First-principles data

Sc_Ru defect 1.3 Å beneath the Al-terminated (100) surface of RuAl
functional: BEEF-vdW on rescaled rev-vdW-DF2 geometries
remark: the same calculation in rev-vdW-DF2 missed its lab check on pure metals
substitution energy of Sc for Ru relative to bulk Sc and bulk Ru: 1.03 eV
segregation energy relative to the equivalent site 4.3 Å below the surface (negative if this site is favored): 0.77 eV

H2* → 2 H* on C6H6-precovered Mo(110) (1.1 C6H6/nm²), 1.75 nm² surface supercell
functional: optB88-vdW//rev-vdW-DF2
remark: not checked against measurements
ΔE of reaction with adsorbates at infinite separation: -1.04 eV

(101) surface of α-cristobalite SiO2 with a single-silanol density of 4.9 nm⁻², C atom (in C4H12NO3Si; bonded to 3 H and N; one of 2 alike) of the adsorbed product of the step O-SiMe2(NMe2)* + O3 → O-SiMe(NMe2)(CH2-OOOH)* (earlier: SiMe2(NMe2)2 binds at O-H and loses NMe2 as HNMe2), adsorbed at a surface density of 0.61 × 10¹⁴ per cm²
functional: r²SCAN ΔSCF on r²SCAN+rVV10 geometries
remark: its lab check passed, but had no case like this; the product may have lower forms
C 1s core-level binding energy (CLBE, from the surface's pre-adsorption vacuum level, aligned to one measured peak): 291.19 eV

initially bare wurtzite ZnO(10-10) with 1.5 O per 100 Å² each replaced by 2 Cl, surface unit cell of 1.34 nm²
functional: HSE06//r²SCAN+rVV10
highest occupied state of the slab relative to the vacuum level: -7.31 eV
E_LUMO − E_vac of the slab: -4.71 eV

the gas-phase dissociative ionization e⁻ + RuCpMe → RuMe + Cp⁺ + 2 e⁻
functional: r²SCAN-D4//ωB97X-D3(BJ)
remark: not checked against measurements
thermodynamic threshold (T = 0 K): 11.99 eV

fluorinated (111) surface of MgO bearing 13.1 bridging F per nm², following replacement of 1.1 O per nm² by 2 F apiece, reaction O(surface) + 2 HF(g) → 2 F(surface) + H2O(g), surface unit cell of 0.92 nm²
functional: rev-vdW-DF2//r²SCAN+rVV10
remark: not checked against measurements; a rebuilt layer, which a real surface needn't reach
mean reaction energy between zero coverage and this coverage: -0.24 eV

the aqueous equilibrium [Ge(H3SiO4)(OH)3] + H4SiO4 ⇌ [Ge(H3SiO4)2(OH)2] + H2O, ligand, in any protonation state: silicate
functional: r²SCAN-D4/SMD//B3LYP-D4 with no outer waters
remark: not checked against measurements, and ωB97M-V/SMD's mean absolute error on binding constants is 8.1 log units
base-10 logarithm of the equilibrium constant at 25 °C: -0.1

gaseous VOCl2, name: dichlorooxovanadium
functional: binary-encounter-Bethe (BEB) theory on Hartree-Fock orbitals with an ωB97M-V threshold
remark: not checked against measurements; its ionization threshold is unsure; Hartree-Fock's electronic state may differ from DFT's
12 eV total electron ionisation (EI) cross-section: 0.101 Å²
15 eV total electron ionisation (EI) cross-section: 0.990 Å²
20 eV total electron ionisation (EI) cross-section: 3.31 Å²
30 eV total electron ionisation (EI) cross-section: 6.52 Å²
50 eV total electron ionisation (EI) cross-section: 9.26 Å²
70 eV total electron ionisation (EI) cross-section: 9.94 Å²

Rh [#225], brittle cleavage along a (111) sheet of Si solutes occupying Rh lattice sites, Si areal density 4.0 nm⁻², i.e. 1 per 4 in-plane primitive cells, uncharged cell, interlayer spacing 2.19 Å at the cut
functional: PBEsol on rescaled r²SCAN geometries
remark: not checked against measurements
relaxed work of separation W_sep (both surfaces combined): 4.60 J/m²

glassy In2O3, In atom (neighbours O at 2.06, 2.14 and 2.17 Å; H at 1.78 and 2.20 Å; nearest metal In at 3.35 Å; 1.78 Å from the defect) at an O vacancy holding two H (charge 0; as two H on metals; the missing O was bonded to 4 In; nearest metals In at 2.0 Å, In at 2.1 Å, In at 2.9 Å, In at 3.2 Å and In at 3.6 Å)
functional: LAK on r²SCAN geometries
remark: such values missed their lab check, which had only other elements; a learned potential made the glass; the structure isn't a minimum in HSE06
¹¹⁵In NMR quadrupolar coupling parameter C_Q: 207 MHz
asymmetry parameter η of the electric field gradient tensor: 0.68

Si [P63/mmc], Sb on Si's site at the I3 (T2) stacking fault on (0001), charge +1
functional: PBEsol on rescaled r²SCAN geometries (VASP)
remark: not checked against measurements
segregation energy at the site closest to the fault plane (negative = bound): -0.008 eV

Nb [#229], migration of a substitutional Ru impurity atom into a neighboring V_Nb, jump distance 2.86 Å, fractional displacement (0.5, 0.5, 0.5)
functional: PBEsol + a wind-force scattering model
remark: the same calculation in r2SCAN missed its lab check; its sign is often wrong in transition metals
electron-wind coefficient K = Z*_wind ρ for current along the jump (negative for a push along the electron flow): 93 μΩ cm